First-principles data

| Formula | Space group | Theory | Remark | Result |
|---|---|---|---|---|
| La$_{3}$MgO | #47 | r2SCAN+rVV10 | - | shear modulus 26.1 GPa; Young's modulus 66.0 GPa; Poisson ratio 0.26; density 5.61 g/cm³; hydrostatic bulk modulus 45.4 GPa; universal anisotropy index 0.41 |
| C$_{4}$H$_{6}$ON$_{2}$S$_{2}$ | #2 | r2SCAN+rVV10 | - | distance to the next valence band 0.02 eV |
| LaCo$_{2}$SnSb | #129 | DFT (r2SCAN) | - | elastic constant (C11) 167 GPa; elastic constant (C12) 53.4 GPa; elastic constant (C13) 82.8 GPa; elastic constant (C33) 156 GPa; elastic constant (C44) 44.2 GPa; elastic constant (C66) 42.1 GPa |
| Zr$_{2}$NiRhCu$_{2}$In$_{2}$ | #115 | DFT (r2SCAN) | - | electrons per atom (filled shells, Zr 4d) 3.2; band centre from the Fermi level (filled shells, Zr 4d) -2.41 eV; electrons per atom (filled shells, Ni 3d) 8.9; band centre from the Fermi level (filled shells, Ni 3d) -1.74 eV; electrons per atom (filled shells, Rh 4d) 8.4; band centre from the Fermi level (filled shells, Rh 4d) -2.52 eV |
| TiV$_{3}$(PO$_{4}$)$_{6}$ | #146 | r2SCAN+U | - | electron density of states mass 7.1 m_e; effective density of conduction states at 300 K 4.7e+20 per cm³; distance to the next conduction band of its spin 0.01 eV; distance to the conduction bottom of the other spin 0.08 eV; hole density of states mass 14 m_e; effective density of valence states at 300 K 1.4e+21 per cm³ |
| ScRuIrGa | #216 | DFT (r2SCAN) | - | states at the Fermi level 0.68 per eV per atom |
| K$_{2}$LiScCl$_{6}$ | #14 | hybrid DFT (HSE06) | - | calculated band gap 5.54 eV |
| Na$_{3}$CeY$_{2}$O$_{6}$ | #12 | hybrid DFT (HSE06) | - | sizes of the largest moments within atomic spheres (Ce) 0.93 μB |
| NbFe$_{4}$Pt | #216 | DFT (r2SCAN) | - | volume 13.1 Å³/atom |
| Fr$_{2}$VSeS$_{2}$ | #12 | r2SCAN+rVV10 shifted to the HSE06 gap | - | calculated onset above band gap 0.11 eV; onset of direct absorption at 10 per μm 3.32 eV; direct absorption at 589 nm 0.00 per μm; efficiency of an ideal solar cell 0.5 μm thick by direct absorption 11.5 % |
| TbCoGa | #62 | DFT (r2SCAN) | - | plasma frequency 1.89 eV; rms Fermi velocity 2.25 ×10⁵ m/s; resistivity times mean free path 33.5 ×10⁻¹⁶ Ω m²; lowest plasma frequency 1.34 eV; highest plasma frequency 2.19 eV; resistivity times mean free path along best axis 26.1 ×10⁻¹⁶ Ω m² |
| Ca3Ru | Pnma | DFT (r2SCAN) | - | reflectance (450 nm) 57 %; reflectance (550 nm) 56 %; reflectance (633 nm) 55 %; reflectance (650 nm) 55 % |
| Heusler Co$_{2}$TiGe | - | DFT (r2SCAN) | - | absorption of a small sphere in water (400 to 700 nm) 4.8 μm²/μm³; absorption of a small sphere in water (700 to 1350 nm) 2.3 μm²/μm³ |
| La$_{2}$AlSn | #38 | DFT (r2SCAN) | - | elastic constant (C44) 27.4 GPa; elastic constant (C55) 25.1 GPa; elastic constant (C66) 59.2 GPa |
| Ca$_{8}$Pd$_{2}$Sb | #12 | DFT (r2SCAN) | - | resistivity times mean free path along worst axis 37.4 ×10⁻¹⁶ Ω m² |
| Bi6MgNb3O18 | P1 | r2SCAN shifted to the HSE06 gap | - | refractive index at 589 nm (at 30° from c) 2.47; refractive index at 589 nm (at 12° from b) 2.61; refractive index at 589 nm (at 21° from a) 2.81 |
| NaTlWS$_{4}$ | #11 | r2SCAN+rVV10 | - | energy above hull 25 meV/atom; cohesive energy 4.22 eV/atom; density 4.85 g/cm³; formation energy with spin-orbit coupling -0.737 eV/atom |
| Rb$_{3}$TlBe$_{2}$F$_{8}$ | #164 | DFT (r2SCAN) | - | electrons per atom (filled shells, Rb 4p) 5.9; band centre from the valence band top (filled shells, Rb 4p) -8.09 eV; electrons per atom (filled shells, Tl 6s) 1.8; band centre from the valence band top (filled shells, Tl 6s) -1.72 eV; electrons per atom (filled shells, Tl 6p) 0.4; band centre from the valence band top (filled shells, Tl 6p) -3.36 eV |
| HfPtCuIn | #216 | DFT (r2SCAN) | metallic, and in good metals electrons carry most of the heat | electronic thermal conductivity by Wiedemann Franz at 300 K 16 W/(m K); bulk over shear modulus 4.09; longitudinal sound speed 4.00 km/s; transverse sound speed 1.72 km/s; mean sound speed 1.94 km/s; Debye temperature 225 K; minimum lattice thermal conductivity 0.63 W/(m K) |
| La$_{3}$N$_{2}$Cl$_{3}$ | #63 | r2SCAN+rVV10 shifted to the HSE06 gap | - | calculated onset above band gap 0.60 eV; onset of direct absorption at 10 per μm 4.03 eV; direct absorption at 589 nm 0.00 per μm; efficiency of an ideal solar cell 0.5 μm thick by direct absorption 3.7 % |
| Rb$_{2}$KGaBr$_{4}$ | #10 | r2SCAN+rVV10 | - | electrons per atom (filled shells, Ga 4p) 0.9; electrons per atom (filled shells, Br 4p) 5.7; band centre from the valence band top (filled shells, Br 4p) -1.55 eV |
| LiSc(CN$_{2}$)$_{2}$ | #60 | r2SCAN shifted to the HSE06 gap | - | onset of direct absorption at 1 per μm 4.28 eV; calculated onset above band gap 0.11 eV; onset of direct absorption at 10 per μm 4.60 eV; direct absorption at 589 nm 0.00 per μm; efficiency of an ideal solar cell 0.5 μm thick by direct absorption 0.0 % |
| Sr3Ag2Bi4 | C2/m | r2SCAN+rVV10 | - | elastic constant (C11) 48.5 GPa; elastic constant (C12) 39.0 GPa; elastic constant (C13) 28.5 GPa; elastic constant (C22) 70.7 GPa; elastic constant (C23) 23.7 GPa; elastic constant (C33) 77.3 GPa |
| TiTaAlC | P-6m2 | DFT (r2SCAN) | - | states at the Fermi level 0.33 per eV per atom |
| CaNi$_{2}$Sn$_{2}$ | #129 | DFT (r2SCAN) | - | nearest neighbours (Ni–Sn) 2.52 Å; nearest neighbours (Ca–Ni) 3.30 Å |
| Rb2Ga2Sb2O7 | P-3m1 | DFT (r2SCAN) | - | electrons per atom (filled shells, Sb 5s) 1.4; band centre from the valence band top (filled shells, Sb 5s) -5.68 eV; electrons per atom (filled shells, Sb 5p) 1.6; band centre from the valence band top (filled shells, Sb 5p) -2.65 eV; electrons per atom (filled shells, O 2p) 5.0; band centre from the valence band top (filled shells, O 2p) -1.97 eV |
| EuYNi$_{2}$Ge$_{4}$ | #38 | DFT (r2SCAN) | - | mean Bader charge (Eu) 1.34 e; mean Bader charge (Y) 1.72 e; mean Bader charge (Ni) -0.53 e; mean Bader charge (Ge) -0.50 e |
| C17H18O3 | Cc | r2SCAN+rVV10 | - | mean Bader charge (C) 0.12 e; mean Bader charge (H) 0.08 e; mean Bader charge (O) -1.14 e |
| MgZrTi | #129 | DFT (r2SCAN) | - | unscreened plasma energy of free electrons 3.16 eV; least unscreened plasma energy over polarisations 1.85 eV; lowest plasmon 14.56 eV; plasmonic quality −ε1/ε2 at 633 nm 0.29; sunlight absorbed by an opaque piece 35 %; daylight through a 10 nm film 17 % |
| C$_{24}$H$_{36}$N$_{2}$O$_{6}$S$_{2}$ | #2 | r2SCAN+rVV10 | - | formation energy -0.30 eV/atom |
| Cu$_{3}$ZnSi | #166 | DFT (r2SCAN) | - | mean Bader charge (Cu) -0.16 e; mean Bader charge (Zn) 0.27 e; mean Bader charge (Si) 0.21 e |
| Ca$_{3}$Pt$_{8}$Ge | #160 | DFT (r2SCAN) | - | interband ε2 (3 eV) 13; interband ε2 (5 eV) 6.3 |